First-principles data

Q: What does DFT (PBEsol) give for LaCr2Si2 (space group I4/mmm) (-0.8% uniaxial strain along [110])?
A: The mean transverse strain is 0.173 %.